First-principles data

| crystal | functional | distance to the nearest Ag atom (at its lowest site) [Å] | height above the clean surface's outermost atom (at its lowest site) [Å] | Bader charge (at its lowest site) [e] | magnitude of its Hirshfeld spin moment (at its lowest site) [μB] | energy in the hcp hollow less that in the fcc hollow [eV] |
|---|---|---|---|---|---|---|
| one adsorbed Rh atom on an Ag(111) substrate | r2SCAN+rVV10 | 2.63 | 1.95 | -0.04 | 1.30 | 0.026 |